First-principles data

crystal; symmetry; method; ρ_calc [g/cm^3]; energy relative to competing phases [meV per atom]; cohesive energy per atom [eV per atom]
tetragonal Ca2BeN2; No. 139; DFT (r2SCAN); 2.69; -31; 4.65